DFT results

Compound	Space group	System	Theory	Remark	Ionization potential (IP) [eV]
SrGd₂BeO₅ (021) surface	#62	-	r2SCAN meta-GGA	-	4.78
Sb₂AsS₂ (201̄) surface	#12	-	r²SCAN+rVV10	-	4.52
ordered ZnSe₀.₇₅S₀.₂₅ (102) surface	#121	-	r2SCAN meta-GGA	-	6.04
MgZnSnO₄ (110) surface	#74	-	r2SCAN meta-GGA	-	6.33
GeVTe6	C2/m	(100) surface	r²SCAN+rVV10	-	4.77
Ga₁₆PN₁₅ (110) surface	#229	-	r2SCAN meta-GGA	-	5.18
CaAgF₄ (112) surface	#140	-	r2SCAN meta-GGA	-	7.24
Cu₃TaTe₂S₂ (110) surface	#35	-	r2SCAN meta-GGA	-	4.62
Ti₁₃O₂₂ (111) surface	#64	-	r2SCAN meta-GGA	-	4.02
NaGdSe₂ (101̄4) surface	#166	-	r2SCAN meta-GGA	-	5.27
Nd₃FeO₆ (110) surface	#36	-	r2SCAN meta-GGA	4f levels left out	4.34
RbCu₃O₂ (0001) surface	#164	-	r2SCAN meta-GGA	-	2.25
Y₂CI₂ (0001) surface	#164	-	r²SCAN+rVV10	-	5.36
SrNb₂O₆ (201) surface	#62	-	r2SCAN meta-GGA	-	6.08
CaSiF₆ (100) surface	#225	-	r2SCAN meta-GGA	-	9.31
K₂SnO₃ (011) surface	#62	-	r2SCAN meta-GGA	-	3.66